Calculated properties

Formula  Space group  Theory  Result
PuZnRbF<sub>6</sub>  Imma  r2SCAN  Pu atomic magnetic moment μ(Pu) 4.42 μ_B
Zn<sub>2</sub>CuSc<sub>3</sub>  P4/mmm  r2SCAN  average Bader charge of Sc 1.47 e; average Bader charge of Cu -1.58 e; average Bader charge of Zn -1.41 e
cubic ZrBaO<sub>3</sub>  -  r2SCAN  bandgap pressure coefficient α<sub>P</sub> 16.2 meV/GPa; calculated dE_g/d ln V -2.64 eV; calculated volume deformation potential of the minimum direct band gap -1.51 eV; bulk modulus B 163 GPa
IrPt  P4/nmm  r2SCAN  N(E<sub>F</sub>) 0.95 per eV per atom